Formula; Space group; Functional; Result
PrRbHP3O10; P-1; r2SCAN; "4p orbital population per Rb atom (occupied states) 6.0; occupied Rb 4p band center relative to the valence band maximum -8.02 eV; 5d orbital population per Pr atom (occupied states) 1.1; occupied Pr 5d band center relative to the valence band maximum -3.26 eV; 1s orbital population per H atom (occupied states) 0.4; occupied H 1s band center relative to the valence band maximum -7.24 eV"
Mn4NiO8; C2/m; r2SCAN+U; "⟨q_Bader⟩(Ni) 1.37 e; ⟨q_Bader⟩(Mn) 1.90 e; ⟨q_Bader⟩(O) -1.12 e"
Sn3AuCu; P-1; r2SCAN; "interband part of Im ε(ω) at a photon energy of 0.5 eV 193; interband part of Im ε(ω) at a photon energy of 0.75 eV 97; interband part of Im ε(ω) at a photon energy of 1 eV 59; interband part of Im ε(ω) at a photon energy of 1.25 eV 43; interband part of Im ε(ω) at a photon energy of 1.5 eV 30; interband part of Im ε(ω) at a photon energy of 2 eV 18"
RhWNb4; P2/m; r2SCAN; "density of states at the Fermi level with spin-orbit coupling 0.74 per eV per atom; cohesive energy including spin-orbit coupling 6.56 eV/atom"